Calculations on a rutile cell of 8 TiO2 formula units with 2 Ti replaced with Al and 1 O atom removed (lowest-energy configuration found, (101) film under +2% biaxial strain, space group P1, ideal rutile axes, single domain, 0 K, constant strain) with r2SCAN+rVV10 with PBEsol's Born charges and ε∞ (remark: this method missed its lab check; the cell is polar, so this may be a frozen ferroelectric's response; undoped rutile TiO2 comes out much too soft) yield a minimum principal static relative permittivity of 24.2, a principal static dielectric constant ε_2 (ε_1 ≤ ε_2 ≤ ε_3) of 31.1 and a highest principal value of the static permittivity tensor of 80.3.
Calculations on an O atom (bonded to 1 Ga and 2 Zn; 3.36 Å from the defect) at interstitial H (charge -1; as a hydroxyl; nearest metals Ga at 2.5 Å, Zn at 2.7 Å, In at 3.0 Å, In at 3.2 Å and Zn at 3.6 Å) in a-InGaZnO4 with r2SCAN (remark: not checked against measurements; a learned potential made the glass; metals trap two of the electrons, and in HSE06 such forms are almost never as stable as charge +1; includes a lasting rearrangement of the glass; without the cell's charged background, about 0.2 eV higher per unit of positive charge; with the core hole its sign may differ) yield an initial-state contribution to the O 1s binding energy shift from the average over O atoms in the defect-free film of -0.30 eV and an initial-state contribution to the O 1s binding energy shift, referenced to the same atom with no defect present of -0.23 eV.
Calculations on Se on O's site in cubic Y2O3 (space group Ia-3) with r2SCAN yield a shortest Se–O separation, defect charge +6 of 1.72 Å, a magnitude of the Se displacement from its lattice site for defect charge +6 of 2.40 Å, a shortest Se–O separation, defect charge +4 of 1.79 Å, a magnitude of the Se displacement from its lattice site for defect charge +4 of 2.02 Å, a shortest Se–O separation, defect charge +2 of 1.88 Å and a magnitude of the Se displacement from its lattice site for defect charge +2 of 1.34 Å.
Calculations on the (111) coherent twin boundary in gallium arsenide (GaAs) (space group F-43m) (rotation-type twin, equibiaxial in-plane tensile strain of 2%, twin-to-twin separation 36 Å) with TASK on r2SCAN geometries (remark: not checked against measurements; a shift away from the gap comes only from the repetition) yield a calculated bandgap narrowing of -0.012 eV, a valence-band offset relative to the perfect crystal (positive when the edge is higher) of -0.003 eV and an E_CBM − E_CBM(perfect crystal) of 0.008 eV.
With ωB97M-V//ωB97X-D3(BJ), we obtain for the gas-phase dissociative electron attachment e⁻ + SnF2Cl2 → SnF2Cl + Cl⁻ (remark: not checked against measurements) a thermodynamic threshold (T = 0 K) of -0.02 eV.
With LAK on r2SCAN geometries, we obtain for an O atom (bonded to 3 In and 1 Zn at 1.93 to 2.19 Å) in amorphous In-Zn-O with In:Zn = 1:1 (undefected host, quenched structure no. 4) (remark: such values missed their lab check; a learned potential made the glass) a ¹⁷O quadrupolar coupling constant C_Q of -2.36 MHz.
Calculations on wurtzite-structure AlN with an overall cation-site In fraction of 25% and the dopants placed only in every other basal plane (σ = 0, Al36In12N48 supercell) with LDA (remark: the same calculation in r2SCAN+rVV10 missed its lab check) yield an ε∞ (E ⊥ c) of 5.09 and an ε_zz^∞ (z ∥ c) of 5.36.
With transition-state theory on HSE06-D3(BJ)//r2SCAN+rVV10, we obtain for the reaction Ge-H* + SiHCl3 → Ge-Cl* + SiH2Cl2 on hydrogen-passivated Si0.5Ge0.5(100)-(2×1) surface with a single H on every dimer atom (1.22 nm² periodic slab, gas held at 10 Pa) (remark: r2SCAN+rVV10 missed its lab check on sticking probabilities; one random arrangement of the alloy) a log₁₀ of the net reaction rate per surface site (s⁻¹) at 150 °C, side reactions ignored of -11.4, a log₁₀ of the net reaction rate per surface site (s⁻¹) at 250 °C, side reactions ignored of -9.1, a log₁₀ of the net reaction rate per surface site (s⁻¹) at 350 °C, side reactions ignored of -7.6 and a log₁₀ of the net reaction rate per surface site (s⁻¹) at 450 °C, side reactions ignored of -6.4.
Calculations on one W atom on free-standing monolayer 1H-MoS2 with two neighbouring S vacancies in the upper face (where it lands from below) with r2SCAN+rVV10 yield an atoms-in-molecules (AIM) charge on W of 1.07 e, a Hirshfeld atomic spin moment, W of 1.24 μ_B, a spin moment of the whole cell (N↑ − N↓) of 2 μ_B, a minimum W–S separation of 2.20 Å and a minimum W–Mo separation of 2.41 Å.
With r2SCAN + SOC + Boltzmann transport with a constant mean free path, we obtain for InTi2N MAX phase (r2SCAN-relaxed structure) (remark: the same calculation in r2SCAN missed its lab check) a normal Hall coefficient at 295 K (low field along a, negative for n-type conduction) of -3.22 ×10⁻¹⁰ m³/C, a R_H (ordinary, B → 0, B ∥ c, T = 295 K, negative if electron-like) of -3.18 ×10⁻¹⁰ m³/C and a low-field ordinary Hall constant at 295 K, averaged over field directions (positive if hole-like) of -3.21 ×10⁻¹⁰ m³/C.
Calculations on a substitutional Sn impurity at the Mo site (Sn_Mo) in 3R-molybdenum disulfide (space group R3m) with r2SCAN+rVV10 with HSE06 band edges (remark: such peaks were too low in GaN) yield an emission maximum assuming radiative hole capture by a center of charge -2 of 0.89 eV.
With harmonic transition-state theory on RPBE//rev-vdW-DF2, we obtain for the surface reaction CCH2CH2CO_ads → CCHCH2CO_ads + H_ads on single-crystal Ru(0001) a log10 of the rate constant of the forward reaction in s⁻¹ at 200 °C of 6.5, a log10 of the rate constant of the forward reaction in s⁻¹ at 300 °C of 7.6, a log10 of the rate constant of the forward reaction in s⁻¹ at 400 °C of 8.4 and a common logarithm of the rate constant of the back reaction in s⁻¹ per site, at 300 °C and unit coverages of 8.2.